{"compound": "bare ruthenium(0001)", "system": "reaction [C2H2N3]H* + HfCl4 → [C2H2N3]HfCl3* + HCl at a full inhibitor layer of 1,2,4-triazole (bound by triazole → C2H3N3*; 3.8 per nm²), cell footprint 1.57 nm², gas pressure set to 10 Pa", "method": "transition-state theory on optB88-vdW//r2SCAN+rVV10", "remark": "not checked against measurements; from a constrained structure, not a true saddle; the true top may be higher; with estimated vibrations", "log10 of net reaction events per site per second at 150 °C, disregarding competing reactions": -6.5, "log10 of net reaction events per site per second at 250 °C, disregarding competing reactions": -2.7, "log10 of net reaction events per site per second at 350 °C, disregarding competing reactions": -0.2}
{"compound": "amorphous SiO2 with 4.1 OH per nm²", "system": "reaction O-[C3H9Si]* + HfCl4 → O-HfCl3* + [C3H9Si]Cl at a full inhibitor layer of (dimethylamino)trimethylsilane (bound by SiMe3(NMe2) + H* → SiC3H9* + C2H7N; 2.8 per nm²), less one molecule per cell,, 1.45 nm² cell, gas at 10 Pa", "method": "transition-state theory on r2SCAN+rVV10", "remark": "not checked against measurements; one patch of a glass that a learned potential made; the slab has a lower form; with estimated vibrations", "log10 of net reaction events per site per second at 150 °C, disregarding competing reactions": -8.1, "log10 of net reaction events per site per second at 250 °C, disregarding competing reactions": -6.7, "log10 of net reaction events per site per second at 350 °C, disregarding competing reactions": -5.7}